Computed values

inward diffusion of S at the Si-terminated NiSi2(111) surface, 2.0 S atoms/nm², from its most stable site up to 2.58 Å deep to that 2.58 to 5.16 Å deep / rev-vdW-DF2 (remark: not checked against measurements; a host atom moved far off its site; metastable, as a structure with a displaced host atom lies lower; a whole plane shifted sideways, so it may depend on the slab's size; not the effective barrier, as the route passes a lower minimum that would trap the atom) / energy of the saddle point relative to the starting site, without zero-point energy 0.91 eV